{"compound": "a Si dangling bond (backed by two Si and one Ge) near the interface of SiO2 on Si0.75Ge0.25(110) strained to Si", "system": "0.8 Å into the Si0.75Ge0.25 from interface 2, total charge 0, reaction: Si-H → bare Si + H in a nearby bond", "method": "RPBE", "remark": "one path at one site in one model; the products have a lower arrangement; the same calculation in HSE06 missed its lab check", "energy change of the reaction (products minus reactants) [eV]": 1.90}
{"compound": "near-interfacial V_O in an amorphous Y2O3/SiO2 bilayer, both layers amorphous", "system": "1.3 Å into the amorphous Y2O3 from interface 1, total charge 0, reaction: among the atoms of the O vacancy + H2, a step that breaks Y-O, Y-H, Y-O and Y-H and forms Y-H, Y-O, Y-H and Y-H", "method": "RPBE", "remark": "one path at one site in one model; an end point may not be fully relaxed; the path dips below its end; not checked against measurements", "energy change of the reaction (products minus reactants) [eV]": -0.09}